1. Pd$_{3}$Ir/Ru/Ir(111) under +2% strain at 50 °C: VASP (RPBE) center of the d band -2.15 eV, minimum energy change for swapping with a second-layer atom 0.22 eV, energy of CO adsorption -1.84 eV, ν(M–CO) of atop CO 486 cm^-1, C–O stretching frequency of atop CO 2018 cm^-1
2. Pt$_{3}$Sn/Ir/Pt(111) under −0.5% strain at 160 °C: RPBE center of the d band -2.68 eV, minimum energy change for swapping with a second-layer atom 0.63 eV, energy of CO adsorption -0.855 eV
3. Au$_{3}$Pd-coated iridium (111) at 90 °C under a strain of +0.8%: VASP (RPBE) center of the d band -3.32 eV, minimum energy change for swapping with a second-layer atom 0.83 eV, ν(M–CO) of atop CO 406 cm^-1, CO coverage θ 0.010 ML
4. Rh/Ru(0001) surface: our DFT code (PBE) center of the d band -2.10 eV, minimum energy change for swapping with a second-layer atom 0.35 eV, overpotential for the oxygen reduction reaction 1.29 V, overpotential for HER 0.25 V, electrochemical dissolution potential 0.823 V